Mo-Ni-Al-Ga compound Mo2Ni4Al3Ga3 in I4/mmm | DFT (r2SCAN) | frequency of the lowest Γ-point optical mode (negative values denote imaginary frequencies) 96.48 1/cm
Zn3HgS2Se2 in Pm | DFT-PBEsol | frequency of the lowest Γ-point optical mode (negative values denote imaginary frequencies) 31.28 1/cm
CsRbV2N4 (cesium rubidium vanadium nitride) in F-43m, [110] axis strained uniaxially by +1% | DFT (r2SCAN) | frequency of the lowest Γ-point optical mode (negative values denote imaginary frequencies) 61.74 1/cm
InB2AsSb2 in P3m1 | DFT-PBEsol | frequency of the lowest Γ-point optical mode (negative values denote imaginary frequencies) 22.18 1/cm
GaInSeTe in P3m1 | rVV10 | frequency of the lowest Γ-point optical mode (negative values denote imaginary frequencies) 15.83 1/cm
Sr2ScNbO6 (strontium scandium niobium oxide) in R-3, keeping the Sr2ScBiO6 lattice | hybrid DFT (HSE06) | frequency of the lowest Γ-point optical mode (negative values denote imaginary frequencies) 13.45 1/cm
double perovskite TaLa2NaO6, [010]–[100] shear strain: +2.25% | DFT (r2SCAN) | frequency of the lowest Γ-point optical mode (negative values denote imaginary frequencies) 61.43 1/cm
orthorhombic perovskite lanthanum gallium oxide, -0.75% isotropic strain within the (001) plane | DFT-PBEsol | frequency of the lowest Γ-point optical mode (negative values denote imaginary frequencies) 67.77 1/cm | ⟨ε∞⟩ 5.079 | long-wavelength refractive index n∞ averaged over polarisation directions 2.254
hcp platinum | EAM (force field) | frequency of the lowest Γ-point optical mode (negative values denote imaginary frequencies) 63.60 1/cm
CsRbCd2P2 (cesium rubidium cadmium phosphide) in P4mm, +1.6% biaxial strain parallel to (001), zero out-of-plane strain | hybrid DFT (HSE06) | frequency of the lowest Γ-point optical mode (negative values denote imaginary frequencies) 57.26 1/cm
W-Co-Al compound W2Co3Al in Cmmm, -1.2% isotropic strain within the (001) plane | PET-OMat-S (machine-learned potential) | frequency of the lowest Γ-point optical mode (negative values denote imaginary frequencies) 49.37 1/cm
MgSc2SnN4 in I-42m | PET-OMat-S (machine-learned potential) | frequency of the lowest Γ-point optical mode (negative values denote imaginary frequencies) 183.3 1/cm